Simulation summary

1. rutile TiO2–ZrO2 with (110) superlattice ordering, 1 and 3 cation planes in turn, stress-free, space group Pm, the ideal rutile cell's axes a ≤ b, single domain at 0 K and fixed strain: GGA-PBEsol (remark: the same calculation in r2SCAN+rVV10 missed its lab check; the cell is polar, so this may be a frozen ferroelectric's response; undoped rutile TiO2 comes out much too soft) secant permittivity along the layer normal between ±1 MV/cm 42.9, ΔP⊥ at an out-of-plane field of 1 MV/cm 3.71 μC/cm², capacitive energy density with an electric field of 1 MV/cm across the layers 1.84 J/cm³
2. Ruddlesden-Popper Sr3Ti2O7 with 2 La_Sr + 2 Sc_Ti in a supercell of 2 formula units, lowest arrangement found, stress-free, space group P-1, the ideal Ruddlesden-Popper cell's axes a ≤ b, single domain at 0 K and fixed strain: GGA-PBEsol (remark: the same calculation in r2SCAN+rVV10 missed its lab check) a-axis large-signal dielectric constant κ for a ±1 MV/cm field swing 40.7, a-axis polarisation induced by a field of 1 MV/cm 3.51 μC/cm², dielectric energy density under a field of 1 MV/cm applied along a 1.75 J/cm³
3. (001) rs-MgO/rs-CaO SL, 3 and 1 cation planes in turn, stress-free, space group P4/mmm, pseudocubic axes a ≤ b, single domain at 0 K and fixed strain: r2SCAN+rVV10 with PBEsol's Born charges and ε∞ (remark: not checked against measurements; r2SCAN+rVV10 misses the rise in permittivity seen in real (Be,Mg)O films) secant permittivity along the layer normal between ±1 MV/cm 14.6, ΔP⊥ at an out-of-plane field of 1 MV/cm 1.21 μC/cm², capacitive energy density with an electric field of 1 MV/cm across the layers 0.60 J/cm³
4. perovskite SrTiO3 with 1 Ti replaced by Hf in a supercell of 4 formula units, (001) film biaxially strained by +2%, space group P1, axes apc ≤ bpc, single-domain state at 0 K, mechanically clamped: GGA-PBEsol (remark: the same calculation in r2SCAN+rVV10 missed its lab check; for one orientation of the dopants; seems to include a switch that may be irreversible; the cell is polar, so this may be a frozen ferroelectric's response; omits the quantum motion that keeps real SrTiO3 non-polar) out-of-plane dielectric constant between fields of ±1 MV/cm 162, induced OOP polarization at 1 MV/cm (dielectrically stiffer sense) 5.10 μC/cm², ESD (1 MV/cm, field normal to film, stiffer sense) 2.35 J/cm³
5. SrHfO3 perovskite containing 1 hafnium vacancy and 2 oxygen vacancies per 8 formula units, minimum-energy configuration among those sampled, fully optimized, P1 symmetry, a ≤ b ≤ c in pseudocubic notation, monodomain, clamped-cell response at 0 K: r2SCAN+rVV10 with PBEsol's Born charges and ε∞ (remark: not checked against measurements) secant permittivity along b between ±1 MV/cm 24.5, induced polarization ΔPb at 1 MV/cm (E ∥ b, polarity with the weaker response) 2.06 μC/cm², Wst (1 MV/cm, E ∥ b, stiffer sense) 1.02 J/cm³, change in polarization on applying 1 MV/cm along the softer of the ±b directions 2.09 μC/cm², dielectric energy density at 1 MV/cm applied in the more easily polarised sense of the b axis 1.05 J/cm³
6. perovskite BaZrO3, (001) film at -2% biaxial strain, space group I4/mcm, pseudocubic axes a ≤ b, single domain at 0 K and fixed strain: LDA (remark: not checked against measurements) out-of-plane dielectric constant between fields of ±1 MV/cm 54.2, out-of-plane induced polarization at 1 MV/cm 4.71 μC/cm², energy-storage density W at 1 MV/cm normal to the film 2.40 J/cm³
7. perovskite BaTiO3 with 3 Hf for Ti in 8 formula units, one quasi-random cell, stress-free, space group Cm, pseudocubic axes a ≤ b ≤ c, single domain at 0 K and fixed strain: GGA-PBEsol (remark: the same calculation in r2SCAN+rVV10 missed its lab check; the cell is polar, so this may be a frozen ferroelectric's response) a-axis large-signal dielectric constant κ for a ±1 MV/cm field swing 50.7, P_ind at 1 MV/cm along the less polarizable of +a and −a 4.26 μC/cm², ESD at 1 MV/cm along a (stiffer bias polarity) 2.10 J/cm³, polarization change ΔP along a under 1 MV/cm applied in the dielectrically softer sense 4.54 μC/cm², volumetric energy density on charging to 1 MV cm⁻¹ in the dielectrically softer sense along a 2.29 J/cm³
8. Ta-substituted anatase TiO2 with 4 of the Ti atoms replaced and 1 removed in every 16 formula units, lowest-energy arrangement identified, zero stress, space group P-4m2, ideal anatase setting with a ≤ b, monodomain, clamped (constant-strain) response at 0 K: r2SCAN+rVV10 with PBEsol's Born charges and ε∞ (remark: this method missed its lab check; functionals disagree on whether it's polar) secant permittivity along b between ±1 MV/cm 87.6, induced polarization ΔP along b at E = 1 MV/cm 7.67 μC/cm², dielectric energy density at an applied field of 1 MV/cm in the b direction 3.46 J/cm³